Crystal, Symmetry, Case, Functional, Result
MnPt3, I4/mmm, -, r2SCAN, ΔHf -0.4 eV/atom
NiTmSi2, Cmcm, -, r2SCAN, highest zone-centre vibrational wavenumber excluding the longitudinal-optical (LO) shift 441 1/cm; min. optical phonon freq. 93 1/cm; root mean square phonon frequency ω_rms 250.3 1/cm
GaAuZr, P-6m2, (10-13) face, PBEsol, surface formation energy 1.7 J/m²
Co4Fe, I4/m, -, r2SCAN, B0 202 GPa